DFT results

formula  symmetry  functional  remark  mixing enthalpy with respect to P6/mmm LaScCu4 and P6/mmm LaScNi4 [meV per atom]
LaScCu3Ni  P3m1  vdW-DF-cx  doubtful: it includes the strain energy of another functional's geometry  -5.022